| crystal | system | functional | remark | result |
|---|---|---|---|---|
| intergranular diffusion of Mo along the Σ5 (210)[001] symmetrical tilt boundary in fcc Ir | - | RPBE | the same calculation in r2SCAN missed its lab check | substitutional Mo energy relative to the most stable Mo site there 0.00 eV; energy of the Mo_Ir–V_Ir pair relative to the most stable Mo state there 1.15 eV; relative energy of the Mo interstitial or interstitialcy, referenced to the most stable Mo state there 1.71 eV |
| Mo diffusion along the coincidence interface of Ru(0001) with Si-terminated 3C-SiC(111) | domain-matched at 4:3 surface unit cells, 30° twist, SiC carrying strains of 1.4% and 1.4% | RPBE | the same calculation in r2SCAN missed its lab check; an idealized interface | substitutional Mo energy relative to the most stable Mo site there 0.00 eV; energy of the Mo_Ru–V_Ru pair relative to the most stable Mo state there 1.91 eV |